Calculated properties

AuCu8 (I4/mmm) / r²SCAN+SOC / E_form: 0.0 eV/atom
triclinic HgZn2Cd2STe4 (P1, #1), P1 ordered phase, 56% dissimilar pairs / PET-OMat-S (machine-learned potential) / E_form: -0.4 eV/atom
trigonal Sr3Au2Zn2As4 (P-3m1, #164) / DFT (PBEsol) / E_form: -0.8 eV/atom
Cd4S2SeTe (C2) / HSE06 hybrid DFT / E_form: -0.7 eV/atom
rhombohedral HfSeCl2 (R3m, #160) / DFT-LDA / E_form: -1.3 eV/atom
monoclinic Fe3CoPt4 (C2/m, #12) / mBEEF (remark: doubtful: it includes the strain energy of another functional's geometry) / E_form: -0.4 eV/atom
tetragonal IrNi6Au (P4/mmm, #123) / SevenNet-0 (machine-learned potential) / E_form: 0.1 eV/atom
Ca3MgZn2N2P2 (Pm) / DFT-LDA (remark: doubtful: it includes the strain energy of another functional's geometry) / E_form: -0.9 eV/atom